Task: estimate the PBEsol ΔSCF on r²SCAN+rVV10 geometries result for a surface As atom (bonded to 2 Ga and In, and to Hf of the adsorbate; 0.5 Å below the adsorbate-free surface's top heavy atom) beside intact adsorbed HfCl4 on clean In0.5Ga0.5As(110) (coverage 0.69 per nm²) (remark: its lab check passed, but had no case like this; the alloy is an ordered stand-in; its calibration, in a metal, may not carry over).
Answer: As 3d5/2 BE (vs. E_vac of the adsorbate-free surface, one-point calibration to experiment) 45.76 eV

Q: What does HSE06 ΔSCF on r²SCAN+rVV10 geometries give for a surface As atom (bonded to 3 Ga, and to Zr of the adsorbate; 0.1 Å below the adsorbate-free surface's top heavy atom) beside intact adsorbed ZrCp(NMe2)3 on clean GaAs(110) (coverage 0.74 per nm²) (remark: its lab check passed, but had no case like this; its calibration, in a metal, may not carry over)?
A: The As 3d5/2 BE (vs. E_vac of the adsorbate-free surface, one-point calibration to experiment) is 45.38 eV.